Compound & Space group & Case & Method & Remark & Mean electron effective mass [m_e] \\
\hline
BiSbO4 & #65 & - & PBEsol & doubtful: two programs disagree under PBEsol & 0.37 \\
C4H5IN2O & P-1 & -3% biaxial strain in the (010) plane & r2SCAN+D3(BJ)-ATM & - & 1.46 \\
XeC2O4F2 & #12 & - & HSE06+D3(BJ) & - & 2.24 \\
C10H22 & #2 & at 1.5 GPa & HSE06+D3 & - & 0.80 \\
SrAlGeH & #156 & +2% biaxial strain in the (10-10) plane, other dimensions held & r2SCAN & - & 0.26 \\
Ga3AlN4 & #156 & -1.6% uniaxial strain along [0001] & r2SCAN & - & 0.22 \\
ZnH12TeO9 & #146 & at 3 GPa & r2SCAN & - & 1.55 \\
CuAgSc2S3Te & #8 & on the lattice of CuAgAl2S3Te & PBEsol & - & 0.66 \\
Cs4Se2TeS3 & #9 & P1 order with 62% unlike pairs & PBEsol & - & 0.54 \\
Sr2SnPtO6 & #225 & - & r2SCAN & doubtful: the gap is so narrow that the bands may be inverted & 0.30 \\
Al4P3Bi & #121 & - & HSE06 & - & 0.25 \\
Ba2MgSe2F2 & #115 & - & r2SCAN & - & 0.39 \\